Task: estimate the DFT (r2SCAN) result for NbIr2Cu [P4/mmm] (remark: without LO-TO splitting).
Answer: highest phonon wavenumber at q = 0 (without LO–TO splitting) 206 1/cm